Simulation summary

According to mTASK, tetragonal Mg2Pb2SSe3 in P4mm (at 3 GPa) has a conduction-band effective mass of 0.32 m_e. At the PBEsol+DMFT level, NiFe2Se4 in C2/m shows a highest long-lived on-site d-electron moment in the paramagnetic (PM) phase of 2.004 μ_B and a highest instantaneous on-site magnetic moment of the d electrons of 2.502 μ_B. At the hybrid DFT (HSE06) level, cubic AgCa in Pm-3m shows a K0 of 34 GPa. According to TASK, anti-Ruddlesden–Popper Ca4As2O in I4/mmm (+0.75% biaxial strain in the (100) plane) has a calculated band gap of 2.32 eV. At the AM05 level, tetragonal MoSrS4 in I41/amd shows a calculated minimum direct band gap of 1.139 eV. According to GLLB-SC, rhombohedral SnBaK2I6 in R3 (at 4 GPa) has a calculated band gap of 4.38 eV. According to PBEsol+SOC, rhombohedral NiBaC2O6 in R-3m (remark: not the ground state) has a highest spin moment of any atom of 1.631 μ_B and a max. abs. orbital moment on a single atom of 0.182 μ_B. According to r2SCAN+rVV10, cubic Ru3Ge in Fm-3m (remark: doubtful: it includes the strain energy of another functional's geometry) has a formation enthalpy of 0.14 eV/atom.